compound & space group & case & functional & remark & result & experiment \\
\hline
orthorhombic FeTeS & Pmn2$_1$ & - & PBE & doubtful & mean electron effective mass 1.43 electron masses & - \\
rock-salt lead selenide(0 0 1) surface & Fm-3m & film thickness 18.3 Å & PBEsol & - & electron affinity 3.81 eV & PbSe (Fm-3m): electron affinity 4.2 eV \\